Simulation summary

| Compound | Space group | Functional | Remark | Result |
|---|---|---|---|---|
| BaB3C2N | C2 | HSE | - | ν of the strongest IR band at the HSE06 level 1278 cm⁻¹; HSE06 integrated intensity of the strongest infrared band 3394 km/mol per formula unit; total IR intensity per unit volume (HSE06) 84.82 km/mol per Å³; HSE06 intensity of the strongest IR band as a share of the total IR intensity 43 %; highest Γ-point phonon frequency without LO–TO splitting (HSE06) 1286 cm⁻¹ |
| Cs2LaF5 | Pnma | HSE | with a line 93% as strong at 283 cm⁻¹ | ν of the strongest IR band at the HSE06 level 298 cm⁻¹ |
| Ca4HfSi4O14·5H2O | P1, triclinic | HSE | - | ν of the strongest IR band at the HSE06 level 3220 cm⁻¹; HSE06 integrated intensity of the strongest infrared band 3361 km/mol per formula unit; total IR intensity per unit volume (HSE06) 88.15 km/mol per Å³; HSE06 intensity of the strongest IR band as a share of the total IR intensity 10 %; highest Γ-point phonon frequency without LO–TO splitting (HSE06) 3773 cm⁻¹ |